DFT results

- TiSi2 (010) (Fddd) deposited on BaGeO3 (001) (P2_12_12_1): r²SCAN+rVV10 (remark: this method failed a lab check: work of separation) work of separation 0.940 J/m²